DFT results

crystal, space group, case, theory, remark, result
rock-salt SnAs, Fm-3m, at 3 GPa, PBEsol+SOC, -, mean density of states in a window of roughly ±0.2 eV centred on E_F 0.302 states/eV per atom; average band velocity magnitude at E_F 15.34 10⁵ m/s
NiBaPF, "P4/nmm, No. 129", -, r2SCAN+rVV10, -, mean density of states in a window of roughly ±0.2 eV centred on E_F 0.382 states/eV per atom
VTaNbIr, F-43m, on the lattice of TiTaNbIr, PBEsol, -, mean density of states in a window of roughly ±0.2 eV centred on E_F 0.627 states/eV per atom
ZnAgCd2, "P4mm, No. 99", at the lattice parameters of Au2AgZn, WC, -, mean density of states in a window of roughly ±0.2 eV centred on E_F 0.235 states/eV per atom
NbHfCN, "P-6m2, No. 187", -, BLYP, -, mean density of states in a window of roughly ±0.2 eV centred on E_F 0.168 states/eV per atom
AlRh3Sr2, "R-3m, No. 166", -, PBEsol, -, mean density of states in a window of roughly ±0.2 eV centred on E_F 0.466 states/eV per atom; shear modulus (VRH average) 42.00 GPa; VRH-averaged elastic modulus E 111.0 GPa; elastic constant C11 172.9 GPa; elastic constant C12 71.73 GPa; elastic constant C13 67.11 GPa
Ti5MoCo4, P4/mmm, -1.5% biaxial strain in the (110) plane, rMS-RPBEl, -, mean density of states in a window of roughly ±0.2 eV centred on E_F 0.958 states/eV per atom
LaCo2Ge2, I4/mmm, -, HSE12, -, mean density of states in a window of roughly ±0.2 eV centred on E_F 0.228 states/eV per atom
Ti6InSn, P-6m2, -, HSE06, -, mean density of states in a window of roughly ±0.2 eV centred on E_F 0.511 states/eV per atom
Ru2Co2PtNi, P4/mmm, -, PBEsol, -, mean density of states in a window of roughly ±0.2 eV centred on E_F 1.533 states/eV per atom; spin polarization near the Fermi level -27.34 %; largest local spin magnetic moment μ_spin 1.372 μB
Nb4Ta3Zr, "P4/mmm, No. 123", -, LDA, -, mean density of states in a window of roughly ±0.2 eV centred on E_F 1.577 states/eV per atom
B2 TiCu, Pm-3m, -, HSE06, "doubtful: a missing or small moment may come from starting with too little spin, or none", mean density of states in a window of roughly ±0.2 eV centred on E_F 1.583 states/eV per atom; average band velocity magnitude at E_F 2.316 10⁵ m/s
RhZr2Mg, "P4mm, No. 99", 1.5 GPa, MS0, -, mean density of states in a window of roughly ±0.2 eV centred on E_F 0.485 states/eV per atom; average band velocity magnitude at E_F 3.987 10⁵ m/s
HfZr3Ga4, Cm, -, r²SCAN, -, mean density of states in a window of roughly ±0.2 eV centred on E_F 0.529 states/eV per atom
AlRh2Mo, "P4/mmm, No. 123", -, r²SCAN, -, mean density of states in a window of roughly ±0.2 eV centred on E_F 0.339 states/eV per atom; average band velocity magnitude at E_F 5.722 10⁵ m/s
Sc2SiTe, R-3m, -, r²SCAN, -, mean density of states in a window of roughly ±0.2 eV centred on E_F 0.157 states/eV per atom; average band velocity magnitude at E_F 5.684 10⁵ m/s
Ba2GeAl, "R3m, No. 160", -, HSE06, -, mean density of states in a window of roughly ±0.2 eV centred on E_F 0.585 states/eV per atom; average band velocity magnitude at E_F 3.915 10⁵ m/s
Ga3PSb2, P3m1, -, PBEsol, -, mean density of states in a window of roughly ±0.2 eV centred on E_F 0.049 states/eV per atom
RuCoPbO6, P312, at 8 GPa, v2-sregTM, -, mean density of states in a window of roughly ±0.2 eV centred on E_F 0.443 states/eV per atom; spin polarization near the Fermi level 27.34 %; largest local spin magnetic moment μ_spin 1.628 μB
VRh3, Pm-3m, -, HSE12, -, mean density of states in a window of roughly ±0.2 eV centred on E_F 0.338 states/eV per atom; average band velocity magnitude at E_F 7.011 10⁵ m/s
In3NAsSb, "P3m1, No. 156", +1% [1-100] uniaxial strain, TM, -, mean density of states in a window of roughly ±0.2 eV centred on E_F 0.167 states/eV per atom
Pb2Ge3, "R-3m, No. 166", at the lattice parameters of Sn2Ge3, r²SCAN, -, mean density of states in a window of roughly ±0.2 eV centred on E_F 0.166 states/eV per atom
Si2CGe, "P-4m2, No. 115", 2.5 GPa, GFN1-xTB (tight binding), -, mean density of states in a window of roughly ±0.2 eV centred on E_F 0.161 states/eV per atom; average band velocity magnitude at E_F 3.005 10⁵ m/s
BaCaZn2Sn2, P-3m1, -, r²SCAN, doubtful: it relaxed to a cell whose proportions differ from the given one's by over 8%, mean density of states in a window of roughly ±0.2 eV centred on E_F 0.146 states/eV per atom
Cu2Ga, P-3m1, -, HSE06, -, mean density of states in a window of roughly ±0.2 eV centred on E_F 0.176 states/eV per atom
Zn3PdNi2, "P4/mmm, No. 123", -, r²SCAN, -, mean density of states in a window of roughly ±0.2 eV centred on E_F 0.420 states/eV per atom; intraband plasma frequency ω_p (isotropic average) 5.971 eV; basal-plane Drude plasma energy ħω_p 6.539 eV; intraband plasma frequency ω_p (E ∥ c) 4.632 eV; direction-averaged ρλ 9.749 10⁻¹⁶ Ω m²; basal-plane ρλ 7.864 10⁻¹⁶ Ω m²
hexagonal Pd2Ge, "P-62m, No. 189", under biaxial strain of -2% in the (0001) plane, MS-B86bl, -, mean density of states in a window of roughly ±0.2 eV centred on E_F 0.211 states/eV per atom; energy relative to the unstrained structure 7.841 meV atom⁻¹; mean in-plane normal stress in the tension-positive convention -3.912 GPa
Nb4Ta3Mo2, P-3m1, -, HISS+SOC, -, mean density of states in a window of roughly ±0.2 eV centred on E_F 0.910 states/eV per atom
PdBaGe3, "I4mm, No. 107", -2% [110] uniaxial strain, r2SCAN+D3(BJ)-ATM, -, mean density of states in a window of roughly ±0.2 eV centred on E_F 0.370 states/eV per atom; energy relative to the unstrained structure 2.723 meV atom⁻¹; applied uniaxial stress (σ > 0 for tension) -1.980 GPa
Ti6Si2C, "P-62m, No. 189", -, r2SCAN+SOC, -, mean density of states in a window of roughly ±0.2 eV centred on E_F 0.363 states/eV per atom
HfNbCr4, F-43m, -1.5% biaxial strain in the (110) plane, LDA, -, mean density of states in a window of roughly ±0.2 eV centred on E_F 0.676 states/eV per atom
Sc4MgC2S, "P-6m2, No. 187", -, vdW-DF-cx, -, mean density of states in a window of roughly ±0.2 eV centred on E_F 0.550 states/eV per atom